crystal	space group	case	method	result
CaCrRh2	P4/mmm	at 6 GPa	PBEsol	unit-cell edge length a 2.912 Å; c lattice constant 7.161 Å; D_calc 8.144 g/cm^3; nearest-neighbor distance averaged over all atoms 2.617 Å; distance from chromium to the closest atom in its first coordination shell 2.518 Å; maximum distance from Cr to its first-shell neighbors 2.518 Å
PuSe2	P4/nmm, No. 129	(001) plane strained biaxially by +0.5%	HSE06	magnetization M 1.7 μ_B/atom
LaYAl2O6	Imm2	at 3 GPa	LAK	V/N 11 Å³ per atom
KMg4Bi3	R-3m	-	HSE06	calculated lowest direct bandgap 0.472 eV; hole eff. mass (directional harmonic avg.) 0.144 mₑ